## FeMn$_2$Ni$_8$Pt (Cm)
r²SCAN+rVV10 results
calculated band gap: 0.0 eV

## Hf$_3$Si (I4/mmm)
DFT-LDA results
calculated band gap: 0.0 eV

## CeO$_4$Sr$_2$ (Pbam)
r²SCAN+D3(BJ) results
remark: doubtful: it includes the strain energy of another functional's geometry
E$_{form}$: -3.4 eV/atom

## Ca$_2$Rh$_4$SbSn$_3$ (C222), Bi$_{\mathrm{Sn}}$ defect (4-fold site), 1 in every 9 substituted
r²SCAN results
substitution energy E$_{sub}$: 0.8 eV

## HfNbNiSi2 (C2/m), (010) surface, 5.7 Å film
N12 results
work function Φ: 4.1 eV

## Sn$_2$Zn (Fm$\bar{3}$m)
r²SCAN results
length of lattice vector a: 6.686 Å

## Bi$_2$In$_2$Se$_5$ (P$\bar{3}$m1), Pb$_{\mathrm{In}}$ defect, 1 in every 14 substituted
rVV10 results
substitution energy E$_{sub}$: -0.1 eV

## Mg3Zn8Al (Cm)
OFR2 results
density of states N(E) averaged over approximately E$_F$ ± 0.4 eV: 0.284 states/eV per atom

## Si7C2Ge5 (C2), Sn substituting for Si (site 4 of 4), 1 in 21
HSE results
calculated width of the largest electronic gap close to E$_F$: 1.001 eV
calculated gap between the highest occupied and lowest unoccupied levels: 1.001 eV

## RuPtNi2Al2 (P4mm)
r²SCAN results
density of states N(E) averaged over approximately E$_F$ ± 0.4 eV: 0.834 states/eV per atom

## AsBiSr$_2$Zn (Cmc2$_1$), neutral V$_{\mathrm{Bi}}$ defect, 30-atom simulation cell, with respect to the elemental phases
TM results
remark: doubtful: it includes the strain energy of another functional's geometry
defect formation enthalpy ΔH$_f$: 2.8 eV

## Ag$_4$AuCaMg (I$\bar{4}$m2)
HSE results
calculated band gap: 0.0 eV